DFT results

Crystal	Symmetry	Functional	Result
CdIn4Sb4S	R3m	r2SCAN+rVV10	bandwidth of hyperbolic dispersion 0.00 eV; chroma C* 5; L* value 70; CIELAB red–green component 1; CIELAB b* 5; solar-weighted absorptance of a planar surface 63 %
LuNiSi	Pnma	r2SCAN	bandwidth of hyperbolic dispersion 0.00 eV; chroma C* 7; L* value 75; CIELAB red–green component 0.00; CIELAB b* 7; minimum plasma energy over polarizations 3.06 eV
α-Ti2O3	-	r2SCAN+rVV10	bandwidth of hyperbolic dispersion 0.49 eV; chroma C* 21; L* value 82; CIELAB red–green component -12; CIELAB b* 17; solar-weighted absorptance of a planar surface 47 %
Pt4Zn3Ge5	P-4m2	r2SCAN	bandwidth of hyperbolic dispersion 0.00 eV; chroma C* 13; L* value 85; CIELAB red–green component -2; CIELAB b* 13; minimum plasma energy over polarizations 4.29 eV